r2SCAN run on chlorine substituting for oxygen in amorphous InGaZnO₄, first shell of the O site before the defect is introduced: Ga at 1.92 Å, Zn at 1.94, 1.99 and 2.06 Å (remark: a learned potential made the glass; not checked against measurements; one site in one model) finished: Fermi level, counted upwards from the conduction band minimum, at which the ion takes two electrons and parts into a neutral O vacancy and a distant ion (charge +1) = 1.18 eV